Compound & Space group & Case & Theory & Remark & Isotropic ³⁵Cl hyperfine coupling a [MHz] & Axial ³⁵Cl hyperfine coupling b (A∥ = a + 2b) [MHz] \\
\hline
baddeleyite (zirconia) & - & Cl$_{\mathrm{O}}$–Ca$_{\mathrm{Zr}}$ center, charge -2, spin 1/2, on the O site with 3 Zr at a mean 2.09 Å, about C1 symmetry, nucleus: Cl with 2 Zr at 2.44 to 2.47 Å, 3 O at 2.62 to 2.78 Å and 1 Ca at 2.66 Å, part of the defect, 2.47 Å from the atom with the most spin & PBEsol on HSE06 geometries & the isotropic part lacks core polarization; in a test radical the isotropic part was over 25% off the all-electron value & -1.55 & -0.35 \\
4H-silicon carbide & P6$_{3}$mc, No. 186 & Cl$_{\mathrm{C}}$–As$_{\mathrm{Si}}$ center, 4H polytype, charge +1, spin 1/2, on the hexagonal site of C and the hexagonal site of Si, about Cs symmetry, nucleus: Cl with 3 Si at 2.20 to 2.45 Å, part of the defect, 2.45 Å from the atom with the most spin & DD-PBE0 on HSE06 geometries & the isotropic part lacks core polarization & 74.2 & 2.18 \\
α-alumina & - & F$_{\mathrm{O}}$–Cl$_{\mathrm{O}}$ center, charge +1, spin 1/2, about C1 symmetry, nucleus: Cl with 4 Al at 2.17 to 2.30 Å, part of the defect, 3.86 Å from the atom with the most spin & r2SCAN on HSE06 geometries & this charge is never the stable one; the isotropic part lacks core polarization; in a test radical the isotropic part was over 25% off the all-electron value & 37.0 & 1.15 \\